Simulation summary

Task: estimate the hybrid DFT (HSE06) result for B on N's site in wurtzite AlN (P63mc) (remark: this charge state isn't settled).
Answer: nearest-neighbour B–N distance, charge state +4 1.48 Å, displacement of B from the lattice site in charge state +4 1.88 Å, nearest-neighbour B–N distance, charge state +3 1.56 Å, displacement of B from the lattice site in charge state +3 1.87 Å, nearest-neighbour B–Al distance, charge state +1 2.12 Å and displacement of B from the lattice site in charge state +1 0.02 Å

Task: estimate the DFT (r2SCAN) result for a B interstitial (B$_{i}$) in w-indium mononitride.
Answer: nearest-neighbour B–N distance, charge state +3 1.51 Å

Q: What does DFT (r2SCAN) give for a B interstitial (B$_{i}$) in Al$_{3}$YN$_{4}$ (Cm) (chemically ordered alloy)?
A: The nearest-neighbour B–N distance, charge state +1 is 1.30 Å, the nearest-neighbour B–N distance, charge state 0 is 1.37 Å, the nearest-neighbour B–N distance, charge state -1 is 1.43 Å and the nearest-neighbour B–N distance, charge state -2 is 1.44 Å.

Task: estimate the DFT (r2SCAN) result for a B atom occupying a N lattice site (B$_{N}$) in anosovite-type tritantalum pentanitride (Wyckoff position 4c, coordinated by 4 Ta at an average distance of 2.14 Å).
Answer: nearest-neighbour B–N distance, charge state 0 1.44 Å, displacement of B from the lattice site in charge state 0 2.19 Å, nearest-neighbour B–Ta distance, charge state -2 2.08 Å and displacement of B from the lattice site in charge state -2 0.05 Å

Q: What does DFT (r2SCAN) give for a B atom occupying a N lattice site (B$_{N}$) in α-trisilicon tetranitride (substitutional site 2a, coordination number 3 with Si ligands, mean bond length at the site 1.73 Å)?
A: The nearest-neighbour B–N distance, charge state +2 is 1.58 Å, the displacement of B from the lattice site in charge state +2 is 0.80 Å, the nearest-neighbour B–N distance, charge state +1 is 1.64 Å, the displacement of B from the lattice site in charge state +1 is 0.71 Å, the nearest-neighbour B–N distance, charge state 0 is 1.72 Å and the displacement of B from the lattice site in charge state 0 is 0.62 Å.

Task: estimate the hybrid DFT (HSE06) result for a B atom occupying an Al lattice site (B$_{Al}$) in Al$_{7}$ScN$_{8}$ (Cm) (ordered alloy, Wyckoff position 4b, coordinated by 4 N at an average distance of 1.89 Å) (remark: this charge state isn't settled).
Answer: nearest-neighbour B–N distance, charge state +2 1.57 Å, displacement of B from the lattice site in charge state +2 0.28 Å, nearest-neighbour B–N distance, charge state +1 1.50 Å, displacement of B from the lattice site in charge state +1 0.52 Å, nearest-neighbour B–N distance, charge state -1 1.53 Å and displacement of B from the lattice site in charge state -1 0.75 Å